{"formula": "monoclinic Na2CuCO7P", "sg": "P2_1/m, monoclinic", "xc": "r2SCAN meta-GGA", "calculated energy band gap [eV]": 1.25}
{"formula": "monoclinic MnP4O12", "sg": "C2/c, monoclinic", "xc": "r2SCAN+U", "cell volume per atom [Å³ per atom]": 12.4}
{"formula": "orthorhombic Y5Sb4Te", "sg": "Immm, orthorhombic", "case": "Mössbauer hyperfine parameters of 121Sb", "xc": "r2SCAN+rVV10", "average Mössbauer isomer shift (IS) referenced to InSb [mm/s]": 1.58}
{"formula": "trigonal Np2CaRb3O9", "sg": "P3m1, trigonal", "xc": "r2SCAN+U", "net spin moment with SOC [μB per formula unit]": 0.94}
{"formula": "monoclinic PbAg7F12", "sg": "Cm, monoclinic", "xc": "r2SCAN meta-GGA", "N(E_F) [per eV per atom]": 0.24}
{"formula": "tetragonal SnGa7", "sg": "I4/mmm, tetragonal", "xc": "r2SCAN meta-GGA", "spectral width of the indefinite-permittivity range [eV]": 0.00, "average interband ε₂ between 800 and 2500 nm": 57}
{"formula": "tetragonal FeY2LaSr", "sg": "P4/mmm, tetragonal", "xc": "r2SCAN meta-GGA", "per-atom electron population of the occupied La(5d) states": 2.7, "mean energy of the filled lanthanum 5d states measured from the Fermi level [eV]": -1.18, "per-atom electron population of the occupied La(4f) states": 0.1, "mean energy of the filled lanthanum 4f states measured from the Fermi level [eV]": -0.81, "per-atom electron population of the occupied Y(4d) states": 2.0, "mean energy of the filled yttrium 4d states measured from the Fermi level [eV]": -1.15}
{"formula": "rhombohedral BaYB2O6", "sg": "R-3, rhombohedral", "xc": "r2SCAN meta-GGA", "N(E_F) [per eV per atom]": 0.56}
{"formula": "tetragonal SnMgY2N", "sg": "P4/mmm, tetragonal", "xc": "r2SCAN meta-GGA", "cell volume per atom [Å³ per atom]": 20.3}
{"formula": "orthorhombic AgCu5Sc6", "sg": "Cmmm, orthorhombic", "xc": "r2SCAN meta-GGA", "bulk modulus B [GPa]": 95}
{"formula": "C11H14N4", "sg": "P-1", "xc": "r2SCAN+rVV10 shifted to the HSE06 gap", "direct-transition absorption onset at α = 1 × 10⁴ cm⁻¹ [eV]": 4.40, "calculated excess of the optical onset over the energy gap [eV]": 0.02, "direct-transition absorption onset at α = 10 × 10⁴ cm⁻¹ [eV]": 4.46, "direct absorption coefficient at 589 nm [per μm]": 0.00, "ideal solar cell efficiency η (thickness L = 0.5 μm, direct absorption) [%]": 0.0}
{"formula": "orthorhombic Pt7Ni5", "sg": "Pmmm, orthorhombic", "xc": "r2SCAN meta-GGA", "Ni–Ni nearest-neighbor distance [Å]": 2.38, "minimum nickel–platinum bond distance d_min [Å]": 2.59, "Pt–Pt nearest-neighbor distance [Å]": 2.63}